Q: What does DFT-HSE06 give for Sr2BiMgO6 [#14]?
A: The calculated smallest direct gap is 0.29 eV.

Q: What does r²SCAN+U give for Cu3Mn4ThO12 [Im-3]?
A: The Cu 3d partial density of states at the Fermi level per eV per Cu atom is 0.10, the Mn 3d partial density of states at the Fermi level per eV per Mn atom is 0.49, the Th 6d partial density of states at the Fermi level per eV per Th atom is 0.012, the Th 5f partial density of states at the Fermi level per eV per Th atom is 0.008 and the O 2p partial density of states at the Fermi level per eV per O atom is 0.11.

Task: estimate the DFT-r2SCAN result for BaTiO3 [P21/m].
Answer: compression modulus 56 GPa
In experiments on BaTiO3 (tetragonal, P4mm), the bulk modulus is 177 GPa (293 K, polycrystal average from single-crystal data).

Task: estimate the r²SCAN+U result for CsV(SO4)2 [#147].
Answer: electron effective mass m* 6.60 m0